DFT results

## CuGaCr2Se6 (R3), +0.5% uniaxial strain along [0001]
GGA-PBEsol results
net spin moment: 0.4 μ_B/atom